Simulation summary

Q: What does GW (G0W0 from PBE) give for TiRuTe (F-43m) (on the lattice of TiFeTe)?
A: The calculated VBM–CBM gap is 1.2 eV.

Task: estimate the PBE result for Fe5Ni3 (Cmmm).
Answer: near-Fermi-level density of states (DOS, window half-width ≈ 0.2 eV) 0.812 states/eV per atom, electron spin polarization in an energy window around E_F -53.35 % and maximum spin magnetic moment on a single atom 2.679 μ_B

Q: What does r2SCAN give for A15 Nb₃Au?
A: The lattice constant a is 5.213 Å, the ρ is 11.15 g/cc, the mean distance to the closest neighbouring atom is 2.684 Å, the shortest Nb–neighbor distance in the first coordination shell is 2.607 Å and the maximum first-shell Nb–neighbour separation r_max is 3.192 Å.
Measurements on it find a = 5.21 Å (A15).

Q: What does PET-OMat-S+D3(BJ) (machine-learned potential) give for Ge₃SiO₈ (P2)?
A: The average volume per atom is 9 Å³ per atom.

Task: estimate the PBEsol result for GaInAs₂ (C2/m) (remark: doubtful: it includes the strain energy of another functional's geometry).
Answer: formation energy 0.0 eV per atom

Task: estimate the LDA (VWN) result for WRuAs₂Cl₂ (P-6m2).
Answer: near-Fermi-level density of states (DOS, window half-width ≈ 0.2 eV) 0.490 states/eV per atom

Task: estimate the MACE-MPA-0 (machine-learned potential) result for Ti3Sn (Pm-3m).
Answer: average volume per atom 18 Å³ per atom

Task: estimate the PBEsol result for Pb2SSe (R-3m) (at 0.5 GPa).
Answer: lattice constant a 4.229 Å, lattice constant c 20.71 Å, ρ 8.160 g/cc, mean distance to the closest neighbouring atom 2.971 Å and mean distance between the lead site and the 6 closest atoms 2.990 Å

Task: estimate the LDA result for a 2D sheet of AlP.
Answer: electron affinity (EA) 3.2 eV

Q: What does GFN1-xTB (tight binding) give for NbMoS4 (P-6m2)?
A: The average volume per atom is 17 Å³ per atom.

Task: estimate the PET-OMat-S (machine-learned potential) result for YSc₂InN₄ (I-4m2) (-3% uniaxial strain along [110]).
Answer: average volume per atom 13 Å³ per atom

Q: What does HSE06@PBE give for magnesite (MgCO₃) (R-3c)?
A: The calculated VBM–CBM gap is 7.1 eV.

Q: What does optB88-vdW give for HgCd₃S₃Se (P3m1)?
A: The average volume per atom is 28 Å³ per atom.

Q: What does PET-OMat-S (machine-learned potential) give for FeCo₂Au₄ (R-3m)?
A: The modulus of rigidity (Hill average) is 27.61 GPa, the polycrystalline Young's modulus (Hill) is 77.80 GPa, the elastic tensor component C11 is 182.1 GPa, the elastic tensor component C12 is 135.3 GPa, the elastic tensor component C13 is 108.7 GPa and the elastic tensor component C33 is 212.6 GPa.

Q: What does PW91 give for ZrTa2VN4 (Cmmm) (at 3 GPa)?
A: The calculated VBM–CBM gap is 0.0 eV.

Task: estimate the revPBE result for a 2D sheet of SnSe₂ (-1.2% biaxial strain in its plane).
Answer: E_vac − E_VBM 5.9 eV

Task: estimate the rev-vdW-DF2 result for GeBiSbTe₄ (R3m).
Answer: average volume per atom 32 Å³ per atom

Q: What does HSE06@PBE give for Mg₄S₂SeTe (P3m1) (-3% biaxial strain in the (0001) plane)?
A: The calculated minimum direct band gap is 1.817 eV.

Q: What does PBEsol give for IrNiRuSi₆ (Imm2)?
A: The formation energy is -0.5 eV per atom.

Q: What does LDA give for CoPSe₃ (R-3) (remark: doubtful: it includes the strain energy of another functional's geometry)?
A: The formation energy is -0.2 eV per atom.

Task: estimate the PBEsol result for TiPtCo₂Si₄ (Pm).
Answer: ρ 7.302 g/cc, mean distance to the closest neighbouring atom 2.331 Å, lattice constant a 5.254 Å, unit-cell edge length b 3.573 Å, lattice constant c 5.733 Å and interaxial angle β in the conventional cell 90.78 degrees

Task: estimate the LDA (VWN) result for Cu3Au-type PtCu₃ (on the lattice of PtNi3).
Answer: near-Fermi-level density of states (DOS, window half-width ≈ 0.2 eV) 0.437 states/eV per atom

Task: estimate the PBEsol result for La₃Pb (Pm-3m).
Answer: average volume per atom 31 Å³ per atom

Q: What does SevenNet-l3i5 (machine-learned potential) give for Sn4Si3C (P3m1)?
A: The elastic tensor component C44 is 22.30 GPa, the Poisson's ratio (Voigt–Reuss–Hill average) is 0.308, the calculated Vickers hardness (empirical relation) is 3.762 GPa, the longitudinal acoustic velocity (polycrystalline average) is 4.355 km/s, the polycrystalline shear wave velocity is 2.294 km/s and the Debye temperature from elastic constants is 261.0 K.